DFT results

Within transition-state theory on rev-vdW-DF2//r2SCAN+rVV10, the reaction Ru(C6H6)(chd) → C12H13Ru* + H* (by C-H scission; Ru(C6H6)(chd) = (benzene)(1,3-cyclohexadiene)ruthenium) on bare C54-TiSi2(001) (1.57 nm² cell, gas at 10 Pa) (remark: this method missed its lab check on sticking probabilities; a higher saddle may lie on the way; the slab has a lower form) is found to have a log10(k_rev/s⁻¹) at 250 °C of 9.4 and a lg of the reactive collision probability at the surface at 250 °C of 0.0.
Within transition-state theory on r2SCAN+rVV10, the reaction C3H4F3S* → C3H4F3* + S* at a full inhibitor layer of CF3C2H4SH (bound by CF3C2H4SH → C3H4SF3* + ½ H2; 6.1 per nm²) on bare W(110) (1.48 nm² cell) (remark: this method missed its lab check on layers' densities and losses; the products may lie far above their lowest places; the top and products are at different molecules of the layer; with estimated vibrations) is found to have a log10(k_rev/s⁻¹) at 250 °C of 3.8.
The reaction C5H9O2* + H2O → tBuCOOH + OH* at a full inhibitor layer of pivalic acid (bound by tBuCOOH + OH* → C5H9O2* + H2O; 3.3 per nm²) on amorphous HfO2 with 6.7×10¹⁴ OH/cm² (1.19 nm² cell, gas at 10 Pa) was studied in transition-state theory on ωB97M-V//r2SCAN+rVV10 (remark: r2SCAN+rVV10 missed its lab check on layers' densities and losses; a higher saddle may lie on the way; one patch of a glass that a learned potential made), where its log10(k_rev/s⁻¹) at 250 °C equals 8.9 and its lg of the reactive collision probability at the surface at 250 °C equals -7.9.
Within transition-state theory on r2SCAN+rVV10, the reaction Hf(NMe2)4 → C8H23HfN4* + H* (by C-H scission; Hf(NMe2)4 = tetrakis(dimethylamido)hafnium) at a full inhibitor layer of pentanenitrile (bound by BuCN → C5H8N* + ½ H2; 2.5 per nm²), less one molecule per cell, on clean Ru(0001) (1.57 nm² cell, gas at 10 Pa) (remark: not checked against measurements; a higher saddle may lie on the way; an unconfirmed saddle; no path to this product was searched; with estimated vibrations) is found to have a log10(k_rev/s⁻¹) at 250 °C of 9.3.
The reaction [C2H3O2]* + HfI4 → I* + [C2H3O2]HfI3* at a full inhibitor layer of acetic acid (bound by AcOH → C2H3O2* + ½ H2; 6.7 per nm²) on clean Cu(111) (1.48 nm² cell, gas at 10 Pa) was studied in transition-state theory on optB88-vdW//r2SCAN+rVV10 (remark: not checked against measurements; a product has no bond to the surface, and might desorb; from a constrained structure, not a true saddle; the top may be a constrained point on the way into the layer; with estimated vibrations), where its log10(k_rev/s⁻¹) at 250 °C equals -1.8.
The reaction Ru(tmm)(CO)3 → Ru(tmm)(CO)2* + CO* (Ru(tmm)(CO)3 = tricarbonyl(trimethylenemethane)ruthenium) at a full inhibitor layer of dichlorodimethylsilane (bound by SiMe2Cl2 → SiC2H6Cl* + Cl*; 1.7 per nm²), less one molecule per cell, on clean TiN(100) (1.78 nm² cell, gas at 10 Pa) was studied in transition-state theory on r2SCAN+rVV10 (remark: not checked against measurements; from a constrained structure, not a true saddle; with estimated vibrations), where its log10(k_rev/s⁻¹) at 250 °C equals 10.4.
Within transition-state theory on rev-vdW-DF2//r2SCAN+rVV10, the reaction Mo(PhEt)(PhEt·H)* + H2 → MoH(PhEt)(PhEt·H)* + H* (with that H on an atom that held the fragment) on β-Si3N4(0001) with 6.0 OH and 6.0 NH per nm², carrying the product of O-H* + Mo(PhEt)2 → O-Mo(PhEt)(PhEt·H)* (1.50 nm² cell, gas at 10 Pa) (remark: not checked against measurements; a lower path may exist; a product has no bond to the surface, and might desorb; other bonds change too; the reference surface relaxed to a lower form; the slab has a lower form; the surface rearranged as it relaxed) is found to have a log10(k_rev/s⁻¹) at 250 °C of 1.1.
The reaction Ru(acac)2(CO)2 → C12H13O6Ru* + H* (by C-H scission; Ru(acac)2(CO)2 = bis(acetylacetonato)dicarbonylruthenium) on clean Mo(110) (1.54 nm² cell, gas at 10 Pa) was studied in transition-state theory on optB88-vdW//r2SCAN+rVV10 (remark: r2SCAN+rVV10 missed its lab check on sticking probabilities; a lower path may exist; with estimated vibrations), where its log10(k_rev/s⁻¹) at 250 °C equals -1.3 and its lg of the reactive collision probability at the surface at 250 °C equals 0.0.
Within transition-state theory on r2SCAN+rVV10, the reaction Ru(EtCp)* + H2 → RuH(EtCp)* + H* (with that H on an atom that held the fragment) on amorphous Al2O3 with 7.2 OH per nm², carrying the product of O-H* + Ru(EtCp)(dmpd) → O-Ru(EtCp)* + Hdmpd (1.11 nm² cell, gas at 10 Pa) (remark: not checked against measurements; one patch of a glass that a learned potential made; the slab has a lower form) is found to have a log10(k_rev/s⁻¹) at 250 °C of 9.1.
The reaction HfCl4 → HfCl3* + Cl* on bare β-Mo2N(001) (1.44 nm² cell, gas at 10 Pa) was studied in transition-state theory on r2SCAN+rVV10 (remark: this method missed its lab check on sticking probabilities; r2SCAN+rVV10's magnetism here may be an artefact; the product is barely a minimum; the slab has a lower form), where its log10(k_rev/s⁻¹) at 250 °C equals 12.1.
The reaction O-[C10H23Si]* + HfCp(NMe2)3 → O-Hf(C5H5)(NMe2)2* + [C10H23Si]NMe2 (HfCp(NMe2)3 = (cyclopentadienyl)tris(dimethylamido)hafnium) at a full inhibitor layer of (dimethylamino)dimethyl(octyl)silane (bound by SiMe2(nOct)(NMe2) + H* → SiC10H23* + C2H7N; 2.8 per nm²) on amorphous SiO2 with 4.1×10¹⁴ OH/cm² (1.45 nm² cell, gas at 10 Pa) was studied in transition-state theory on r2SCAN+rVV10 (remark: not checked against measurements; a higher saddle may lie on the way; a spectator ligand has slipped on or left its metal; an unconfirmed saddle; one patch of a glass that a learned potential made; the slab has a lower form; with estimated vibrations), where its log10(k_rev/s⁻¹) at 250 °C equals 9.1.
Within transition-state theory on r2SCAN+rVV10, the reaction Mo(C6H6)2 → Mo(C6H6)* + C6H6* on distorted cubic TaN(100), bare (1.54 nm² cell, gas at 10 Pa) (remark: this method missed its lab check on sticking probabilities; a lower, reacted state exists; from a constrained structure, not a true saddle; the ideal slab's distortion is peculiar to this cell; with estimated vibrations) is found to have a log10(k_rev/s⁻¹) at 250 °C of -15.2.
The reaction RuO4 → RuO3* + O* (with further changes of bonds) on pristine Si–Co–Si trilayer-terminated CoSi2(111) (1.10 nm² cell, gas at 10 Pa) was studied in transition-state theory on rev-vdW-DF2//r2SCAN+rVV10 (remark: this method missed its lab check on sticking probabilities; a higher saddle may lie on the way; a structure isn't fully relaxed; other bonds change too), where its log10(k_rev/s⁻¹) at 250 °C equals 2.2 and its lg of the reactive collision probability at the surface at 250 °C equals 0.0.
Within transition-state theory on r2SCAN+rVV10, the reaction O-H* + Ru(tmm)(CO)3 → O-Ru(CO)3(tmm·H)* (Ru(tmm)(CO)3 = tricarbonyl(trimethylenemethane)ruthenium) at a full inhibitor layer of pyridine (bound by pyridine → C5H4N* + H*; 2.0 per nm²) on a-MoO3 surface (4.1 OH nm⁻²) representing the native oxide of molybdenum (1.46 nm² cell, gas at 10 Pa) (remark: not checked against measurements; a structure isn't fully relaxed; from a constrained structure, not a true saddle; its electronic state is in doubt; one patch of a glass that a learned potential made; with estimated vibrations) is found to have a log10(k_rev/s⁻¹) at 250 °C of 4.6.